Calculated properties

TaN (tantalum nitride) in #187, WC-type structure, in tension along [2-1-13], other stresses relaxed | GGA-PBEsol (remark: the same calculation in r2SCAN missed its lab check; in r2SCAN an instability sets in before the peak) | ideal tensile strength (first maximum of the true stress): 48.8 GPa
the reaction SiH2Cl2* → SiH2Cl* + Cl* on Si-terminated TaSi2(10-12) precovered with 15.7 F per nm², 1.53 nm² cell | harmonic transition-state theory on RPBE//rev-vdW-DF2 (remark: the layer has a lower arrangement that the search missed; the surface itself rearranges; counts from the reactant's rearranged layer; the top may be too high, as its layer is in a higher form than the reactant's; the search may have missed a lower arrangement of the layer; may include a further rebuilding of the surface) | log10 of the reactive uptake coefficient at 300 °C, excluding site blocking by the layer: -38.7